DFT results

A 2D form of ZrSe2I2 was studied in HSE06, where its electron affinity equals 4.21 eV.
The (010) facet of Cu2GeO3 (Cc, No. 9) (5.3 Å slab) was studied in HSE06, where its ionization energy equals 6.54 eV.